Computed values

GW (G0W0@PBE) run on hafnium zirconate (Pc, no. 7), +2.4% axial strain along [010] at fixed cross-section finished: computed band gap = 5.6 eV